First-principles data

When cubic Be₄O₇Te [#216] is calculated with a calculation of effective masses (r2SCAN on HSE06's structure, without spin-orbit coupling), the lowest hole effective mass in any crystal direction is 2.57 mₑ, the maximum eigenvalue of the hole effective-mass tensor is 2.57 mₑ, the separation ΔE between the top valence band and the next lower band at the hole band edge is 0.00 eV, the smallest splitting between the lowest and next conduction bands near the conduction band minimum is 5.00 eV and the minimum VB1–VB2 splitting over states near the VBM is 0.00 eV.

When orthorhombic BeGeN₂ [#65] is calculated with a calculation of effective masses (r2SCAN on HSE06's structure, without spin-orbit coupling), the lowest hole effective mass in any crystal direction is 0.39 mₑ, the maximum eigenvalue of the hole effective-mass tensor is 2.59 mₑ, the separation ΔE between the top valence band and the next lower band at the hole band edge is 0.49 eV, the smallest splitting between the lowest and next conduction bands near the conduction band minimum is 1.54 eV and the minimum VB1–VB2 splitting over states near the VBM is 0.41 eV.

We ran a calculation of effective masses (r2SCAN on HSE06's structure, without spin-orbit coupling) on GaSe [R3m] and found that its lowest hole effective mass in any crystal direction is 0.35 mₑ, its maximum eigenvalue of the hole effective-mass tensor is 3.17 mₑ, its separation ΔE between the top valence band and the next lower band at the hole band edge is 0.99 eV, its smallest splitting between the lowest and next conduction bands near the conduction band minimum is 1.10 eV, its minimum VB1–VB2 splitting over states near the VBM is 0.83 eV and its average effective mass of the heavier carrier (r2SCAN) is 0.86 mₑ. In experiments on GaSe (phase not stated), the hole mass is 0.5 m_e (density-of-states, approximate value, p-type, Hall constant).

When orthorhombic BiCaNa [#62] is calculated with a calculation of effective masses (r2SCAN on HSE06+D3's structure, without spin-orbit coupling), the lowest hole effective mass in any crystal direction is 0.20 mₑ, the maximum eigenvalue of the hole effective-mass tensor is 1.17 mₑ, the separation ΔE between the top valence band and the next lower band at the hole band edge is 0.09 eV, the smallest splitting between the lowest and next conduction bands near the conduction band minimum is 0.18 eV, the minimum VB1–VB2 splitting over states near the VBM is 0.00 eV and the average effective mass of the heavier carrier (r2SCAN) is 0.43 mₑ.

When orthorhombic O₈SiSn₃ [#65] is calculated with a calculation of effective masses (r2SCAN on HSE06's structure, without spin-orbit coupling), the lowest hole effective mass in any crystal direction is 1.44 mₑ, the maximum eigenvalue of the hole effective-mass tensor is 2.40 mₑ, the separation ΔE between the top valence band and the next lower band at the hole band edge is 0.72 eV, the smallest splitting between the lowest and next conduction bands near the conduction band minimum is 3.50 eV and the minimum VB1–VB2 splitting over states near the VBM is 0.61 eV.

We ran a calculation of effective masses (r2SCAN on HSE06's structure, without spin-orbit coupling) on hexagonal BaNaP [#189] and found that its lowest hole effective mass in any crystal direction is 0.21 mₑ, its maximum eigenvalue of the hole effective-mass tensor is 0.99 mₑ, its separation ΔE between the top valence band and the next lower band at the hole band edge is 0.42 eV, its smallest splitting between the lowest and next conduction bands near the conduction band minimum is 0.45 eV, its minimum VB1–VB2 splitting over states near the VBM is 0.29 eV and its average effective mass of the heavier carrier (r2SCAN) is 0.45 mₑ.

When tetragonal As₃CuGa₄S₂ [#119] is calculated with a calculation of effective masses (r2SCAN on HSE06's structure, without spin-orbit coupling), the lowest hole effective mass in any crystal direction is 0.72 mₑ, the maximum eigenvalue of the hole effective-mass tensor is 1.38 mₑ, the separation ΔE between the top valence band and the next lower band at the hole band edge is 0.00 eV, the smallest splitting between the lowest and next conduction bands near the conduction band minimum is 1.15 eV, the minimum VB1–VB2 splitting over states near the VBM is 0.00 eV and the energy separation between the CBM and the opposite-spin conduction band edge is 0.00 eV.

When spinel zinc gallate [#227] is calculated with a calculation of effective masses (r2SCAN on HSE06's structure, without spin-orbit coupling), the lowest hole effective mass in any crystal direction is 2.07 mₑ, the maximum eigenvalue of the hole effective-mass tensor is 2.07 mₑ, the separation ΔE between the top valence band and the next lower band at the hole band edge is 0.37 eV, the smallest splitting between the lowest and next conduction bands near the conduction band minimum is 3.54 eV and the minimum VB1–VB2 splitting over states near the VBM is 0.00 eV.

We ran r2SCAN+D4 on MoSeS [P-6m2] and found that its lowest hole effective mass in any crystal direction is 0.79 mₑ, its maximum eigenvalue of the hole effective-mass tensor is 1.02 mₑ, its separation ΔE between the top valence band and the next lower band at the hole band edge is 1.04 eV and its electron effective mass averaged in the layer plane is 0.42 mₑ.

We ran a calculation of effective masses (r2SCAN on HSE06's structure, without spin-orbit coupling) on orthorhombic strontium stannate (SrSnO₃) [#74] and found that its lowest hole effective mass in any crystal direction is 1.39 mₑ, its maximum eigenvalue of the hole effective-mass tensor is 2.90 mₑ, its separation ΔE between the top valence band and the next lower band at the hole band edge is 0.54 eV, its smallest splitting between the lowest and next conduction bands near the conduction band minimum is 3.74 eV and its minimum VB1–VB2 splitting over states near the VBM is 0.15 eV.

When Mg2Ga3AlN4 [P3m1] is calculated with a calculation of effective masses (r2SCAN on HSE06's structure, without spin-orbit coupling), the lowest hole effective mass in any crystal direction is 0.21 mₑ, the maximum eigenvalue of the hole effective-mass tensor is 7.84 mₑ, the separation ΔE between the top valence band and the next lower band at the hole band edge is 0.37 eV, the smallest splitting between the lowest and next conduction bands near the conduction band minimum is 0.67 eV and the minimum VB1–VB2 splitting over states near the VBM is 0.27 eV.

We ran r2SCAN+rVV10 on rhombohedral Al₂MgTe₄ [#166] and found that its lowest hole effective mass in any crystal direction is 1.15 mₑ, its DOS effective mass m_d* for holes is 5.75 mₑ, its separation ΔE between the top valence band and the next lower band at the hole band edge is 0.18 eV, its minimum VB1–VB2 splitting over states near the VBM is 0.00 eV and its splitting between the spin-up and spin-down valence band maxima is 0.00 eV.